{"formula": "reaction N₂H₄* → NH₂NH* + H* on Rh(211) precovered with 1.7 hfac per nm²", "case": "1.78 nm² cell, hfac: hexafluoroacetylacetonate", "xc": "harmonic transition-state theory on optB88-vdW//rev-vdW-DF2", "remark": "the same calculation in rev-vdW-DF2 missed its lab check on clean surfaces' barriers; the layer has a lower arrangement that the search missed; the barrier may be too high, as the path starts above the reactants' lowest state; the layer rearranges into a higher form than its reference, and a lower one may exist; the search may have missed a lower arrangement of the layer; any barrier to entering the layer is left out", "log10 of the probability of reaction per impinging gas molecule at 300 °C, provided the layer does not block it": 0.0}